Formula	Space group	System	Theory	Median free path (heat carriers) [nm]	Median speed (heat carriers) [km/s]	Median lifetime (heat carriers) [ps]
perovskite dysprosium chromite	-	T/K = 300	r2SCAN+U	94	3.2	26
yttrium pentaphosphate (YP5O14)	No. 15	T/K = 300	r²SCAN	28	3.3	7.0
SmCrS3	No. 62	T/K = 600	r²SCAN	15	2.7	4.6
Sr2InRuO6	No. 14	T/K = 600	r²SCAN	9.4	3.0	3.1
Sr3Ga3SbSi2O14	No. 150	T/K = 300	r²SCAN	11	2.5	4.1
TiSn3O8	No. 71	T/K = 300	r²SCAN	54	3.7	13
15R-silicon carbide	-	T/K = 600	r²SCAN	130	7.0	17
technetium trichloride (TcCl3)	No. 12	T/K = 600	r2SCAN+rVV10	23	2.7	7.2